With HSE06, we obtain for HfSeH₂ (#160) (remark: doubtful) a hole conductivity effective mass (directional harmonic mean) of 0.637 m₀.
Calculations on BaCa₂Sb₂ (barium calcium antimonide) (#164) with GLLB-SC yield a hole conductivity effective mass (directional harmonic mean) of 0.570 m₀.
With LDA, we obtain for Mg2Cd2HgTe5 (R3m) a hole conductivity effective mass (directional harmonic mean) of 0.129 m₀.
Calculations on Lu₂CrO₆ (lutetium chromium oxide) (#121) with PBEsol yield a hole conductivity effective mass (directional harmonic mean) of 2.106 m₀, a polycrystalline shear modulus in the Voigt-Reuss-Hill approximation of 40.65 GPa, an E_VRH of 111.4 GPa, an elastic modulus C11 of 192.0 GPa and an elastic modulus C12 of 120.1 GPa.